Simulation summary

compound	system	method	remark	result
reaction H2* → 2 H* on Si-terminated PtSi(011) (axes b < a < c) precovered with 15.8 Si per nm²	slab area 1.58 × 10⁻¹⁴ cm² per cell	RPBE//rev-vdW-DF2	the search may have missed a lower arrangement of the layer	forward activation barrier from the adsorbed reactant 0.77 eV; E_a,app (from the gas-phase reactant) 0.80 eV
reaction AlH3(N(CH3)3)* → AlH3* + N(CH3)3* on Al/Ni-terminated NiAl(110) precovered with 3.7 (Cp) per nm²	slab area 1.64 × 10⁻¹⁴ cm² per cell	rev-vdW-DF2	this method missed its lab check on clean surfaces' barriers; the layer rearranges into a higher form than its reference, and a lower one may exist; only an estimate, as no saddle converged	forward activation barrier from the adsorbed reactant 0.82 eV
reaction chd* → cyclo[CH2CHCHCHCHCH]* + H* on Rh(111) precovered with 11.9 H per nm²	1.01 nm² cell, chd: 1,3-cyclohexadiene	r2SCAN+rVV10//rev-vdW-DF2	the same calculation in rev-vdW-DF2 missed its lab check on clean surfaces' barriers; the slab's lower magnetic state isn't used	forward activation barrier from the adsorbed reactant 0.46 eV
the reaction HCOOH* → CHOH* + O* on Ru(10-15) precovered with 8.9 CO per nm²	1.35 nm² cell	optB88-vdW//rev-vdW-DF2	the same calculation in rev-vdW-DF2 missed its lab check on clean surfaces' barriers; the layer rearranges into a higher form than its reference, and a lower one may exist; the barrier may be too high, as the path starts above the reactants' lowest state; the search may have missed a lower arrangement of the layer	forward activation barrier from the adsorbed reactant 1.43 eV; reverse reaction barrier with respect to separately adsorbed products 1.05 eV